DFT results

compound, symmetry, system, theory, remark, result
Al₂O₃, -, "Al PKA, corundum structure, bonded to 6 O, 190-atom cell at 0 K, kicked about 3° off [10-10], 37° from pointing at a bonded neighbour, on a line that passes 0.6 Å from the Al atom 2.7 Å ahead, one trajectory after a recoil of 88.7 eV", r2SCAN molecular dynamics, -, "final number of aluminum vacancies (V_Al) 1; final number of oxygen vacancies (V_O) 0.00; residual misplaced atom count (interstitial, shifted or anti-site) 1; number of atoms relocated to another lattice site of their own species 2; final distance of the primary recoil atom from its original lattice site 2.6 Å"
a-InGaZnO₄, -, "Zn atom (neighbours O at 1.89, 1.93 and 1.99 Å; nearest metal Ga at 2.91 Å; 2.24 Å from the defect) at an O vacancy (charge +1; the missing O was bonded to 2 In, 1 Ga and 1 Zn; nearest metals In at 2.0 Å, Zn at 2.2 Å, Ga at 2.3 Å, In at 2.8 Å and Zn at 3.2 Å)", DFT-r2SCAN, not checked against measurements; a learned potential made the glass; it may ionize in a larger cell; the isotropic part lacks core polarization; this form is never the stable one in HSE06, Fermi contact term a_iso for ⁶⁷Zn 61.0 MHz; ⁶⁷Zn hyperfine coupling A_xx (smallest-magnitude principal value) 55.2 MHz; intermediate-magnitude principal value of the ⁶⁷Zn hyperfine tensor 57.6 MHz; principal ⁶⁷Zn HFCC (largest in magnitude) 70.1 MHz
Si₂Ti, Fddd, "vacancy-mediated Pd diffusion, on Si's site, paired with a vacancy of Si, axes a < b < c", DFT-r2SCAN, not checked against measurements; an upper bound; activation energies built on it missed their lab check, "migration barrier within the (001) plane 1.14 eV; upper bound on the 3D migration barrier 1.17 eV; peak energy of the highest impurity–vacancy exchange step, measured from the most strongly bound impurity–vacancy pair 0.98 eV"
Si3≡Si• dangling bond near the SiO₂/Si(001) interface, -, "0.7 Å into the Si from interface 2, total charge +1, reaction: Si-H + H in a bond of the channel → bare Si + H2", HISS, one path at one site in one model; an end point may not be fully relaxed; the same calculation in HSE06 missed its lab check, "activation energy for the reverse reaction, E_a,r 0.33 eV"
amorphous 1:1:2 indium-gallium-zinc oxide, -, "O atom (bonded to 1 In, 1 Ga and 2 Zn; to 2 In and 2 Zn without the defect; 3.16 Å from the defect) at an O vacancy holding one H (charge -1; as H on metal; the missing O was bonded to 1 In and 2 Zn; nearest metals Zn at 1.9 Å, Zn at 2.3 Å, Zn at 2.9 Å, In at 2.9 Å and Zn at 3.3 Å)", LAK on r2SCAN geometries, "such values missed their lab check; a learned potential made the glass; it may ionize in a larger cell; metals trap two of the electrons, and in HSE06 such forms are almost never as stable as charge +1; includes a lasting rearrangement of the glass", nuclear quadrupole coupling constant C_Q of ¹⁷O 2.82 MHz
amorphous SiO2 with 4.1 OH per nm², -, "etch step (*O)3SiF + HF(g) → (*O)2SiF2 + *OH (HF breaking the Si-O back bond), at a site where one Si atom starts bonded to F at 1.59, O at 1.60, O at 1.63, O at 1.63 Å, 1.45 nm² cell", ωB97M-V//r2SCAN+rVV10, "not checked against measurements; one patch of a glass that a learned potential made; one site of one small amorphous model; the reference surface relaxed to a lower form; the surface is metastable, as it has a lower form", "adsorption energy before reaction (negative if bound) -0.50 eV; energy of reaction, separated reactants to product -1.06 eV; reaction energy from the separated reactants to the product, at the best site found -1.61 eV"
gas-phase ion-pair formation e⁻ + GaMe2(NCO) → GaMe(NCO)⁺ + CH3⁻ + e⁻, -, -, CCSD(T)//ωB97X-D3(BJ), not checked against measurements, "E_th (thermochemical, 0 K) 10.16 eV"
a-HfO₂ with a surface OH coverage of 6.7 per nm², -, "reaction O-H* + HfCp(NMe2)3 → O-Hf(C5H5)(NMe2)2* + HNMe2 (HfCp(NMe2)3 = (cyclopentadienyl)tris(dimethylamido)hafnium) at a full inhibitor layer of methanesulfonic acid (bound by MeSO3H + OH* → CH3SO3* + H2O; 4.2 per nm²), 1.19 nm² cell", rev-vdW-DF2//r2SCAN+rVV10, "not checked against measurements; a product has no bond to the surface, and might desorb; a surface atom is drawn up, over an unknown barrier; one patch of a glass that a learned potential made", ΔE_rxn (separated reactants → adsorbed products) 0.59 eV; net reaction energy with reactants and products at infinite separation 0.45 eV
interstitial O near the interface of amorphous HfO2 on amorphous In3GaZn2O8, -, "0.4 Å into the amorphous In3GaZn2O8 from interface 1, bonded to 1 Hf + 1 O + 2 Zn at charge 0, bonded to 2 In + 2 Zn at charge -2", HISS, one site in one model; shallow levels aren't counted, "energetically favored charge state with the Fermi level at the top of the valence band of amorphous In₃GaZn₂O₈ 0.00 e; q(E_F = E_CBM), a-In₃GaZn₂O₈ -2 e"
gaseous Ta(NEtMe)⁻, -, "quartet, anion of: (ethylmethylamido)tantalum", ωB97X-D3(BJ), -, Hirshfeld charge on Ta -0.62 e; Hirshfeld group charge of the methylethylamido (NMeEt) ligand -0.38 e; Hirshfeld spin population on the Ta atom 2.90; integrated Hirshfeld spin density on the ethylmethylamido ligand 0.10
VSi2, P6222, "free-standing 0.74 nm thick (10-10) film, 11 atomic layers, both faces Si-terminated and cut 0.64 Å above the next Si layer", DFT-r2SCAN, -, N(E_F) 0.504 states/(eV atom)
amorphous 3:1:2 indium-gallium-zinc oxide, -, "O atom (of a hydroxyl; neighbours In at 2.20 Å (which has 6 O), In at 2.23 Å (6 O), In at 2.27 Å (5 O); H at 0.999 Å; 1.0 Å from the defect) at interstitial H (charge +1; as a hydroxyl; nearest metals In at 2.6 Å, In at 2.6 Å, In at 2.7 Å, Ga at 2.8 Å and Ga at 2.9 Å)", r2SCAN ΔSCF, "a learned potential made the glass; without the cell's charged background, about 0.2 eV higher per unit of positive charge", O 1s core-level shift (CLS) from the mean O binding energy in the pristine film 1.34 eV
an adlayer of CH3 on Si-terminated HfSi(210) (axes b < c < a), -, 1.07 nm² cell, rev-vdW-DF2, "not checked against measurements; the surface itself rearranges; at best metastable in rev-vdW-DF2; a forced packing, past saturation", average adsorption energy per adsorbate at a coverage of 12.2 nm⁻² (negative if bound) -1.45 eV
adsorbate-free Si(001)-(2x1), -, "band of the antisymmetric Sn-H stretch of SnH3 bonded to Si (one mode per cell) at the reacting site after the step SnH4(g) → SnH3* + H* (at the two atoms of one dimer (bare Si and bare Si)), 2.4 nm² cell", r2SCAN+rVV10, the product may have lower forms, mean internuclear distance r of the bonds taking part in the stretch 1.709 Å; Cartesian harmonic force constant k coupling the two atoms along their bond 12.7 eV/Å²
Ru(101̄0) surface of hcp Ru with one chemisorbed Ti atom per cell, -, "cut with its top layer 0.78 Å above the next, 92 Å² surface cell", PBEsol + Boltzmann transport, the same calculation in r2SCAN missed its lab check, "diffusivity of surface scattering, 1 - p (0 if perfectly specular) 0.695; dρ/d(1/t) per surface in the thick-film limit, averaged over transport directions 4.71 μΩ cm nm; resistivity size-effect coefficient per surface, Δρ × t, thick-film limit, transport along [12̄10] 5.99 μΩ cm nm; resistivity size-effect coefficient per surface, Δρ × t, thick-film limit, transport along [0001] 3.43 μΩ cm nm; diffuse electron scattering cross section per defect 23.1 Å²; added resistivity × thickness versus the clean surface, scaled to one defect per nm² 1.57 μΩ cm nm"
gas-phase reaction GeMe3(NiPr2) → GeMe3(NHiPr) + propene, -, -, transition-state theory on ωB97M-V//PBE0-D3(BJ), not checked against measurements, log10(k∞/s⁻¹) at 200 °C -16.1; log10(k∞/s⁻¹) at 300 °C -11.0; log10(k∞/s⁻¹) at 400 °C -7.4
gas-phase dissociation AlCl(OtBu) → Al(OtBu) + Cl, -, -, ωB97M-V//ωB97X-D3(BJ), not checked against measurements, bond dissociation energy (BDE) at 0 K 2.84 eV
tetragonal P4mm KNbO₃(001) slab between two Ni-terminated NiAl(001) contacts held at the same potential, -, "17 cation planes thick, ending in KO, CsCl-type NiAl strained to fit the film, abrupt single-domain model, planes counted from the interface that the polarization points away from", r2SCAN+rVV10, not checked against measurements, mean Bader charge per cation in cation plane 1 0.78 e; mean Bader charge per cation in cation plane 2 2.84 e; mean Bader charge per cation in cation plane 3 0.83 e; mean Bader charge per cation in cation plane 4 2.86 e; mean Bader charge per cation in cation plane 5 0.83 e; mean Bader charge per cation in cation plane 6 2.86 e
HfN, Fm-3m, "O trapped at a vacancy of N, O next to 6 Hf", DFT-r2SCAN, "rough, from a coarse k-mesh", Ω_rel 0.3 Å^3
gaseous CH2CHCHCCH2, -, 10 Pa in 100 Pa of N2, unimolecular rate theory on PBE0-D3(BJ), the same calculation in ωB97M-V missed its lab check on main-group rates; faster routes may be missing, "upper bound on the total one-step unimolecular decomposition rate constant, as log10(k/s⁻¹), at 100 °C -30.7; upper bound on the total one-step unimolecular decomposition rate constant, as log10(k/s⁻¹), at 200 °C -20.5; upper bound on the total one-step unimolecular decomposition rate constant, as log10(k/s⁻¹), at 300 °C -13.9; upper bound on the total one-step unimolecular decomposition rate constant, as log10(k/s⁻¹), at 400 °C -9.2; temperature for an upper-limit total one-step unimolecular decomposition rate of 0.01 s⁻¹ 645 °C"
transfer of CH₃CH(CH₃)NCHCNCH(CH₃)CH₃ from adsorbed Co(CH₃CH(CH₃)NCHCNCH(CH₃)CH₃) onto the Si-terminated CoSi₂(111) surface leaving Co as an adatom, -, -, r2SCAN+rVV10//rev-vdW-DF2, this method puts whole depositions too far uphill, ΔE_r (each adsorbed species calculated separately) 0.03 eV
adsorbed N atom on Ni(111), -, -, optB88-vdW//rev-vdW-DF2, the same calculation in rev-vdW-DF2 missed its lab check, reaction energy of formation from gaseous NH₃ and gaseous H₂ 0.55 eV
ordered Hf₀.₅Zr₀.₅O₂, Pc, "O self-interstitial (Oᵢ), polar orthorhombic phase, Hf and Zr in alternate (001) planes, charge -1, spin 1/2, about C1 symmetry, nucleus: O with 1 O at 2.00 Å, 2 Hf at 2.07 to 2.44 Å and 2 Zr at 2.11 to 2.87 Å, part of the defect and with the most spin", DFT-HSE06, this charge is never the stable one, integrated p spin density inside the atomic PAW sphere 0.473 electrons
organosilicate glass (SiCOH) with CH3/Si = 1 (Si₂₂C₂₂O₃₃H₆₆ model), -, "reaction Si-CH3 + HCl → Si-Cl + CH4 of one molecule with one Si-CH3 bond, at one 1.84 Å bond picked as typical, with the attacked Si bonded to 3 O and 1 C, and the leaving C to 3 H and 1 Si at angles of 111°, 111° and 111° to the bond", PBE0-D3(BJ) on r2SCAN+rVV10 geometries, not checked against measurements; the glass is a bond-switching model, insertion energy of the intact molecule from the gas phase to a site beside the bond in the empty glass -0.49 eV